Simulation summary

adsorbate-free Mo(110), band of the antisymmetric Mo-C stretch of C bonded to three Mo, O and W (the highest in wavenumber of 3 such; one mode per cell) at the reacting site after the step W(CO)6 → W(CO)5* + CO*, simulation cell of 1.1 nm² | r2SCAN+rVV10 (remark: the product may have lower forms) | mean bond length ⟨r⟩ of the stretching bonds 2.162 Å | bond-parallel Cartesian force constant k∥ between the two bonded atoms 5.5 eV/Å² | relative weight of the specified vibration in the band 39 %
hydroxylated α-cristobalite SiO2(101) (single silanols, 4.9 OH/nm²), band of the O-H stretch of weakly hydrogen-bonded OH bonded to Si (the lower in wavenumber of 2 such; one mode per cell) at the reacting site before the step O-HfCl3* + O → O-HfOCl2* + Cl (earlier: HfCl4 binds at O-H and loses Cl as HCl), simulation cell of 1.6 nm² | r2SCAN+rVV10 | mean bond length ⟨r⟩ of the stretching bonds 0.968 Å | bond-parallel Cartesian force constant k∥ between the two bonded atoms 47.3 eV/Å² | hydrogen-bonding distance r(H···O) 2.35 Å
amorphous InGaZnO4 with a surface OH density of 6.9 nm⁻², band of the antisymmetric N-C stretch of CH2 bonded to C and N (mixed with the rock of CH3 bonded to C; one mode per cell) at the reacting site before the step O-SiH2(NEt2)* + H2O → O-SiH2(OH)* + HNEt2 (earlier: SiH2(NEt2)2 binds at O-H and loses NEt2 as HNEt2), simulation cell of 1.2 nm² | r2SCAN+rVV10 (remark: one small patch, and a learned potential made the glass) | mean bond length ⟨r⟩ of the stretching bonds 1.472 Å | bond-parallel Cartesian force constant k∥ between the two bonded atoms 17.4 eV/Å² | relative weight of the specified vibration in the band 44 %
fluorinated monoclinic HfO2(-111), with 18.3 F per nm², band of the Hf-F stretch of F bonded to three Hf (mixed with the skeletal bend at Hf bonded to four F and three O; skeletal bend at Hf bonded to five F and three O; 3 modes per cell), 1.3 nm² cell | r2SCAN+rVV10 | mean bond length ⟨r⟩ of the stretching bonds 2.209 Å | bond-parallel Cartesian force constant k∥ between the two bonded atoms 3.6 eV/Å²
(2×1)-reconstructed Ge(100) surface with each dimer atom capped by a single H, band of the antisymmetric N-C stretch of CH3 bonded to N (3 modes per cell) at the reacting site after the step Ge-H* + Hf(NMe2)4 → Ge-Hf(NMe2)3* + HNMe2, simulation cell of 1.3 nm² | r2SCAN+rVV10 (remark: the product may have lower forms) | mean bond length ⟨r⟩ of the stretching bonds 1.447 Å | bond-parallel Cartesian force constant k∥ between the two bonded atoms 20.6 eV/Å²
β-Si3N4(0001) with 6.0 NH2 and 6.0 NH per nm², band of the antisymmetric N-H stretch of NH2 bonded to Si (one mode per cell) at the reacting site after the step N-HfCl(NH2)2* + NH3 → N-Hf(NH2)3* + HCl (earlier: HfCl4 binds at N-H and loses Cl as HCl, then NH3 replaces the grafted group's Cl with NH2, releasing HCl (twice)), 1.5 nm² cell | PBEsol (remark: the product may have lower forms) | mean bond length ⟨r⟩ of the stretching bonds 1.023 Å
adsorbate-free Ru(0001), band of the symmetric C-H stretch of CH3 bonded to Si (one mode per cell) at the reacting site after the step SiMe3* → SiMe2* + Me* (earlier: SiMe3(NMe2) dissociates at its bond to NMe2), simulation cell of 1.0 nm² | rev-vdW-DF2 (remark: the product may have lower forms) | mean bond length ⟨r⟩ of the stretching bonds 1.103 Å
hydroxylated alpha-Al2O3 (0001) carrying 15.3 × 10¹⁴ bridging OH/cm², band of the symmetric Si-C stretch of CH3 bonded to Si (one mode per cell) at the reacting site before the step O-SiMe3* + TiCl4 → O-TiCl3* + SiMe3Cl (earlier: SiMe3(NMe2) binds at O-H and loses NMe2 as HNMe2), simulation cell of 1.4 nm² | PBEsol | mean bond length ⟨r⟩ of the stretching bonds 1.887 Å
clean Si(001)-2×1, band of the antisymmetric Si-C stretch of C bonded to four Si (mixed with the rock of SiH3 bonded to Si; rock of SiH2 bonded to C and Si; the lower in wavenumber of 2 such; one mode per cell) at the reacting site after the step Si2H6(g) → Si2H5* + H* (at the two atoms of one dimer (bare Si and bare C)), 2.4 nm² cell | rev-vdW-DF2 (remark: the product may have lower forms) | mean bond length ⟨r⟩ of the stretching bonds 1.956 Å